Calculated properties

| Crystal | Space group | Case | Method | Remark | Result |
|---|---|---|---|---|---|
| ordered GeS1.5Te0.5 | - | isolated sheet | TASK | - | calculated energy band gap 0.00 eV |
| monoclinic La6P5S | C2/m | neutral P monovacancy (V_P) (site 3 of 3), cell size N_atoms = 36 | HSE06 | - | electronic DOS in a window of about ±0.4 eV centered on the Fermi energy 0.270 states/eV per atom |
| monoclinic Mn4OsSi | P2/m | - | HSEsol | - | magnetic moment 2.46 μB per atom |
| Ti2GeO6 | P42/mnm | (001) surface, 13.2 Å film | HSE06 | - | average nearest-neighbor distance ⟨d_NN⟩ 1.868 Å; vertical distance between the film's topmost and bottommost nuclei 11.68 Å; min. internuclear distance 1.804 Å |
| tetragonal Pb3SnSe3Te(110) surface | P4mm | film 15.7 angstroms in thickness | TPSS | - | calculated minimum direct band gap 0.296 eV |
| tetragonal Ta2Ge | I4/mcm | neutral interstitial N atom (N_i), 24-atom cell, Ta-rich growth conditions | OFR2 | doubtful: it includes the strain energy of another functional's geometry | formation energy E_f -0.78 eV |
| Mn2CoSn | F-43m | (110) surface, 6.3 Å film | PBEsol | doubtful: the cells may be in different spin or electronic states, so their differences needn't come from the stated change | specific surface energy 1.89 J m⁻² |
| tetragonal TaMoN(101) surface | P4/nmm | film 5.7 angstroms in thickness | HSE06 | - | workfunction 4.57 eV |
| KGeF2Cl | P21/m | - | r²SCAN+D3(BJ) | doubtful | hole effective mass (harmonic mean over directions) 1.267 m0 |
| trigonal Hf2ZrC2N(10-10) surface | P-3m1 | film 5.6 angstroms in thickness | r²SCAN+SOC | - | workfunction 4.36 eV |
| SrHfPt | P4/nmm | (100) surface, 4.7 Å film | LDA | doubtful | workfunction 1.57 eV |
| monoclinic Pd2InSb(001) surface | P2_1/c | film 12.3 angstroms in thickness | HSE06 | - | calculated energy band gap 0.00 eV |